At the hybrid DFT (HSE06) level, CsLiSnBr4Cl2 in C2 shows a highest zone-center phonon frequency of the computed cell of 290.5 1/cm and an excess enthalpy over a mechanical mixture of P312 CsLiSnCl6 and P312 CsLiSnBr6 of 0.027 meV/atom. At the DFT (r2SCAN) level, hexagonal BaBr2 in P-62m (+1.5% uniaxial strain along [1-100]) shows a low-frequency dielectric constant of 11.8. At the hybrid DFT (HSE06) level, hexagonal TaAu2 in P6_3/mmc shows a calculated E_gap of 0.00 eV. According to DFT (PBEsol), orthorhombic Zr4RuCu in Cmmm has a volume of 18.6 Å³ per atom.